Calculated properties

* orthorhombic YPdCd$_{2}$ [Cmcm]: r²SCAN density 8.10 g/cm³, energy above competing phases -20 meV/atom, cohesive energy 3.18 eV/atom, states at Fermi level 0.40 per eV per atom
* trigonal RuAl$_{15}$C$_{8}$ [P3m1]: r²SCAN density 3.20 g/cm³, energy above competing phases 322 meV/atom, cohesive energy 5.00 eV/atom, states at Fermi level 0.20 per eV per atom
* defect chalcopyrite HgGa2Te4 [I-4]: r²SCAN density 6.17 g/cm³, energy above competing phases -20 meV/atom, cohesive energy 2.55 eV/atom [experiment: density 6.42 g/cm³ (tetragonal defect chalcopyrite type, directly measured density)]
* orthorhombic YCu$_{6}$Ga$_{6}$ [Immm]: r²SCAN density 7.94 g/cm³, energy above competing phases -23 meV/atom, cohesive energy 3.73 eV/atom, states at Fermi level 0.22 per eV per atom
* monoclinic InIrO$_{4}$ [P2/c]: r2SCAN+rVV10 density 8.81 g/cm³, energy above competing phases 82 meV/atom, cohesive energy 4.82 eV/atom, states at Fermi level 0.36 per eV per atom
* chalcopyrite-ordered Ga$_{2}$SbAs: r2SCAN+rVV10 density 5.51 g/cm³, energy above competing phases 17 meV/atom, cohesive energy 3.29 eV/atom
* hexagonal SrNi$_{6}$Ge$_{4}$ [P-6m2]: r²SCAN density 7.92 g/cm³, energy above competing phases 57 meV/atom, cohesive energy 4.44 eV/atom, states at Fermi level 0.49 per eV per atom
* orthorhombic In$_{5}$As$_{3}$S$_{3}$ [Pmm2]: r²SCAN density 4.72 g/cm³, energy above competing phases 43 meV/atom, cohesive energy 3.19 eV/atom
* barium tungsten oxide-II: r²SCAN density 7.18 g/cm³, energy above competing phases 35 meV/atom, cohesive energy 6.40 eV/atom [experiment: BaWO4 (tetragonal, I41/a): density 6.35 g/cm³]
* rhombohedral LuSc(BO$_{3}$)$_{2}$ [R-3]: r²SCAN density 5.28 g/cm³, energy above competing phases 4 meV/atom, cohesive energy 7.08 eV/atom
* hexagonal ScZrN [P-6m2]: r²SCAN density 5.22 g/cm³, energy above competing phases 86 meV/atom, cohesive energy 6.21 eV/atom, states at Fermi level 0.31 per eV per atom
* orthorhombic CaNiSi$_{3}$ [Cmmm]: r²SCAN density 3.65 g/cm³, energy above competing phases 13 meV/atom, cohesive energy 4.64 eV/atom, states at Fermi level 0.28 per eV per atom